Calculated properties

crystal; symmetry; system; method; result
NbW₂MoS₈; Pm; -; r2SCAN+D3(BJ); volume 18 A^3/atom
Pd3NiSe4; P42/m; Bi substituting for Pd (site 1 of 2), 1 in 12; r2SCAN; DOS near E_F (about ±0.4 eV) 0.252 states/eV per atom